Calculated properties

With vdW-DF-C09, we obtain for monoclinic Hf2SnS4TeSe (Cm) (remark: doubtful: it includes the strain energy of another functional's geometry) an energy relative to the composition-weighted average of Hf2SnS4Se2 and Hf2SnS4Te2 in their Cm forms of -10.17 meV/atom.